Computed values

amorphous oxide with a metal composition of In:Ga:Zn = 3:1:1, O atom (neighbours Ga at 1.87 Å (which has 4 O), In at 2.13 Å (5 O), In at 2.20 Å (4 O); 3.24 Å from the defect) at an O vacancy holding one H (charge 0; as H on metal; the missing O was bonded to 2 In and 1 Zn; nearest metals In at 1.9 Å, Zn at 2.0 Å, In at 2.5 Å, Ga at 3.3 Å and In at 3.5 Å) by LAK on r²SCAN geometries (remark: a learned potential made the glass; it may ionize in a larger cell; this form is never the stable one in HSE06) => net s spin on the atom (in its PAW sphere) 0.004 electrons, net p spin on the atom (in its PAW sphere) 0.045 electrons
indium gallium oxide (amorphous, 2 In per 1 Ga), O atom (neighbours Ga at 1.88 Å (which has 4 O), In at 2.13 Å (5 O), In at 2.23 Å (5 O), In at 2.53 Å (6 O); 1.82 Å from the defect) at an O vacancy (charge +2; the missing O was bonded to 1 In and 2 Ga; nearest metals Ga at 2.1 Å, Ga at 2.2 Å, In at 2.3 Å, Ga at 3.2 Å and In at 3.5 Å), smeared by 1 eV, energy axis anchored to the peak position measured for ZnO by r²SCAN with a full core hole (remark: such values missed their lab check; a learned potential made the glass) => onset of the O K-edge absorption (where the cross-section reaches 0.25 Mb) 532.02 eV, centroid of the O K-edge absorption (over 528 to 548 eV) 538.29 eV, peak energy of the O K-edge absorption (1st of 2 peaks) 533.8 eV, peak energy of the O K-edge absorption (2nd of 2 peaks) 537.8 eV
(0001) face of beta-Si<sub>3</sub>N<sub>4</sub> carrying 6.0 NH<sub>2</sub> sites and 6.0 NH sites per nm², band of the twist of CH2 bonded to C and Si (mixed with the rock of CH3 bonded to C; one mode per cell) at the reacting site after the step N-H* + Si(nPr)(OMe)3 → N-Si(nPr)(OMe)2* + MeOH, supercell cross-section 1.5 nm² by PBEsol (remark: not checked against measurements; the product may have lower forms; rough, from few k-points) => infrared intensity (per cell, summed over both in-plane directions) 15 km/mol
O vacancy near the interface of Hf<sub>0.5</sub>Zr<sub>0.5</sub>O<sub>2</sub>/SiO<sub>2</sub> on the (001) surface of Si, 0.1 Å into the amorphous SiO2 from interface 2, the first interface of SiO2 with Hf0.5Zr0.5O2, at a site bonded to 1 Hf + 1 Si + 1 Zr by HSE06 (remark: one site in one model) => net spin moment (charge state +1) 1 μB, shortest distance across the vacancy, Si-Hf (charge state +1) 3.64 Å, largest Hirshfeld spin of one atom, on Zr (charge state +1) 0.45 μB
indium gallium oxide (amorphous, 1 In per 5 Ga), Ga atom (bonded to 5 O; 3.42 Å from the defect) at an O vacancy with two H 3.9 and 4.1 Å away (charge 0; as two H on metals; the missing O was bonded to 3 Ga; the metals nearest to the vacant site are Ga at 2.1 Å, Ga at 2.1 Å, Ga at 2.8 Å, Ga at 2.9 Å and Ga at 2.9 Å) by r²SCAN (remark: not checked against measurements; a learned potential made the glass; includes a lasting rearrangement of the glass; with the core hole its sign may differ) => initial-state Ga 1s binding-energy shift (relative to its element's mean in the defect-free film) -0.29 eV, initial-state Ga 1s binding-energy shift (relative to the same atom without the defect) -0.42 eV
hydroxylated monoclinic HfO2(-111), with 2.3 terminal OH and 2.3 bridging OH per nm², O atom (in MoO2; bonded to Mo) of the adsorbed product of the step O-H* + O-MoO2Cl* → (O)2MoO2* + HCl (earlier: MoO2Cl2 binds at O-H and loses Cl as HCl), coverage 0.76 per nm² by PBEsol ΔSCF on r²SCAN+rVV10 geometries (remark: not checked against measurements; the product may have lower forms) => core-level O 1s binding-energy shift (relative to O bonded to Mo in gaseous MoO2Cl2) -3.08 eV
C (Fd-3m), Ga on C's site, charge 0, spin 1/2, about C3v symmetry, nucleus: C with 4 C at 1.52 to 1.55 Å, 5.29 Å from the atom with the most spin, mean of 3 alike by DD-PBE0 on HSE06 geometries => isotropic ¹³C hyperfine coupling a 2.85 MHz, axial ¹³C hyperfine coupling b (A∥ = a + 2b) 1.27 MHz, net spin on the atom (in its Voronoi cell) 0.008 electrons
cubic InP (F-43m), Be<sub>In</sub>-Mg<sub>In</sub> associate, global-minimum configuration found for each charge state by DD-r²SCAN (remark: the pair may not be bound) => transition level above valence band (0/-2) 0.24 eV, pressure coefficient of the transition level's height above the valence band (0/-2) -48 meV/GPa, pressure coefficient of the transition level's depth below the conduction band (0/-2) 136 meV/GPa
wurtzite AlN (P6<sub>3</sub>mc), Sc<sub>Al</sub>-Vac<sub>N</sub> associate, charge 0, spin 1/2, about Cs symmetry, nucleus: Al with 4 N at 1.86 to 1.90 Å, 3.26 Å from the atom with the most spin, mean of 2 alike by r²SCAN on HSE06 geometries (remark: the sign means little, as η is near 1) => quadrupole coupling eQVzz/h of ²⁷Al 2.29 MHz
first intermediate in the aqueous cleavage of the Ge-O bond of Ge(OH)3-OSiH3 (a cluster model of SiGe's oxide) by H3PO4, 6 further explicit waters, etchant at 1 mol/L, associative path; at this point: adduct by B3LYP-D4/C-PCM => Ge-O distance (bond to the leaving group) 1.846 Å
amorphous In-Zn oxide (In:Zn = 1:5), metal atom (of those within 4 Å) whose 1s level changes most at an O vacancy (charge +2) by LAK ΔSCF on r²SCAN geometries (remark: not checked against measurements; a learned potential made the glass; some sites aren't minima in HSE06; some sites include a lasting rearrangement of the glass) => scatter (1σ) of the core-level Zn 2p binding-energy shift (over 24 sites where that is Zn) 0.31 eV
ferroelectric o-phase (Pca21) ZrO<sub>2</sub> (001) layer between two grounded Ti-terminated TiN (111) contacts, 10 cation layers, rock-salt TiN strained to match the film, abrupt interfaces, single domain, polarization referenced to cubic fluorite by PBEsol with a finer k-mesh on r²SCAN+rVV10 geometries (remark: the same calculation in r2SCAN+rVV10 missed its lab check; a band edge is near the Fermi level in r2SCAN+rVV10, so carriers may spill into the film; electrons in the film probably pin an interface's barrier; includes any change in the interface's bonding) => change in the electron barrier on polarization switching (pointing away from the electrode minus toward it) 0.56 eV
ordered AlSb<sub>0.125</sub>As<sub>0.875</sub> (F-43m), I<sub>As</sub>, atomically ordered alloy, substitution at the 4b Wyckoff site, 4 neighbouring Al atoms, average site–Al distance 2.48 Å by r²SCAN => unpaired electrons (charge +2) 0.0, unpaired electrons (charge +1) 1, unpaired electrons (charge 0) 0.0, local moment on the I atom (charge +1, in its PAW sphere) 0.00 μB
formation of Cu(SiF<sub>2</sub>I) from CuI and SiF<sub>2</sub> via gas-phase insertion by PBE0-D3(BJ)//ωB97X-D3(BJ) (remark: the same calculation in ωB97M-V missed its lab check on transition metals' reaction enthalpies; a species has a lower, rearranged form) => reaction enthalpy at 298 K -129.3 kJ/mol
α-cristobalite SiO2(101) with 4.9 single silanols per nm², gain peak (mostly the symmetric C-H stretch of CH3 bonded to Ga) in the infrared difference spectrum (after less before, reacting groups only, field normal to the surface, 20 cm-1 line width) of the step O-SiMe3* + GaMe3 → O-GaMe2* + SiMe4 (earlier: SiMe3(NMe2) binds at O-H and loses NMe2 as HNMe2), 1.6 nm² cell by r²SCAN+rVV10 (remark: not checked against measurements; the product may have lower forms) => infrared intensity gained (per cell, as that of one line of the same height) 2.7 km/mol
zinc-blende-type ZnO alloyed with La, with cation-site fractions of 12.5% La and 6.25% compensating vacancies, relaxed lattice parameters and positions (zero stress), one Zn<sub>39</sub>La<sub>6</sub>O<sub>48</sub> SQS, no configurational averaging by r²SCAN+rVV10 => mean Bader charge of Zn 1.27 e, mean Bader charge of La 2.11 e, mean Bader charge of O -1.29 e
(11-22) twin-boundary diffusion of the Ta vacancy in WC-type TaN by r²SCAN (remark: not checked against measurements; the defect probably lies lower away from the boundary) => segregation energy from the same defect in bulk TaN (negative if bound) -1.37 eV
thermal ALD of MoSi2 on Si-terminated hexagonal MoSi2(10-11) from MoH2Cp2, then SiH4, then H2, doses: 10 Pa for 2 s then 100 Pa for 10 s then 100 Pa for 10 s, with 5 s purges by a mean-field microkinetic model on optB88-vdW//rev-vdW-DF2 (worse than guessing on published processes) (remark: this model missed its lab check; growth from the precursor alone may be false; the model has no sink for the precursor's carbon, so any that stays limits growth; no growth of MoSi2, with solid SiC favoured; that may be false, as this functional puts deposition too far uphill) => net Mo growth per cycle (200 °C) 0.00 atoms/nm², net Si growth per cycle (200 °C) 0.00 atoms/nm², net Mo growth per cycle (300 °C) 0.0086 atoms/nm², net Si growth per cycle (300 °C) 0.017 atoms/nm²
S_Mo defect 0.7 Å below the Mo(111) surface, sulfur relaxes away from the ideal site by rev-vdW-DF2 => height of S above the clean surface's top atoms 0.75 Å, displacement of S from the lattice site 1.48 Å, distance from S to the nearest Mo 2.46 Å, Bader charge of S -0.90 e, largest displacement of a host atom 0.27 Å
reaction Ti(CH3)2Cp2* → Ti(CH3)2(Cp)* + (Cp)* on Si-terminated C54-TiSi2(111) precovered with 7.7 CH3 per nm², cell cross-section 1.82 nm^2 by rev-vdW-DF2 (remark: this method missed its lab check on clean surfaces' barriers; the surface itself rearranges; only an estimate, as no saddle converged) => activation barrier from the adsorbed reactant 2.83 eV, energy of the transition state relative to the gas-phase reactant 2.25 eV
interfacial N dangling bond backed by three Ga, with F added, in SiO<sub>2</sub> on the polar faces of Al<sub>0.25</sub>Ga<sub>0.75</sub>N, 1.1 Å inside Al<sub>0.25</sub>Ga<sub>0.75</sub>N from interface 2, SiO<sub>2</sub>/Al<sub>0.25</sub>Ga<sub>0.75</sub>N on the (000-1) N face by HISS (remark: one site in one model; shallow levels aren't counted; a lower structure may be missing; the passivant doesn't stay bonded at the defect; the defect moves or rebonds away from this site; the carrier is trapped on other atoms nearby) => stable charge with the Fermi level at the VBM of Al0.25Ga0.75N 2 e, stable charge with the Fermi level at the CBM of Al0.25Ga0.75N -2 e
indium zinc oxide (amorphous, 1 In per 2 Zn), O atom (neighbours Zn at 1.96 Å (which has 4 O), Zn at 1.98 Å (4 O), In at 2.14 Å (5 O), In at 2.46 Å (5 O); 3.73 Å from the defect) at an O vacancy (charge +2; the missing O was bonded to 5 Zn; nearest metals Zn at 2.0 Å, Zn at 2.1 Å, Zn at 2.1 Å, Zn at 2.5 Å and Zn at 2.5 Å) by LAK on r²SCAN geometries (remark: such values missed their lab check; a learned potential made the glass; includes a lasting rearrangement of the glass) => quadrupole coupling C_Q of ¹⁷O -1.28 MHz, field-gradient asymmetry η 0.73
intermediate in the gas-phase exchange of ligands between Ta(CH<sub>3</sub>)<sub>2</sub>Cl<sub>3</sub> and Al(CH<sub>3</sub>)<sub>3</sub> to give Ta(CH<sub>3</sub>)<sub>3</sub>Cl<sub>2</sub> and Al(CH<sub>3</sub>)<sub>2</sub>Cl, singlet state, old and new bonds both present by ωB97M-V//ωB97X-D3(BJ) (remark: not checked against measurements) => enthalpy at 298 K relative to the separated reactants -39.4 kJ/mol
Co (P6<sub>3</sub>/mmc), suspended (0001)-oriented film, 0.79 nm in thickness,, thickness: 4 atomic layers, adsorbate: Cl (ordered, top side only), coverage: 9.6 atoms/nm² by PBEsol => height of Cl above the film's highest atom 1.83 Å, shortest distance from adsorbed Cl to Co 2.30 Å